DFT results

When RbCuUS3 (space group Cmcm) is calculated with r2SCAN, the density of states at the Fermi energy is 0.29 per eV per atom and the γ_bare is 4.08 mJ/(mol K²). When PtRh2Sc4Sn (space group R-3m) is calculated with r2SCAN, the principal EFG component V_zz at the Pt site is 4.97 ×10²¹ V/m² and the (V_xx − V_yy)/V_zz at the Pt site is 0.00.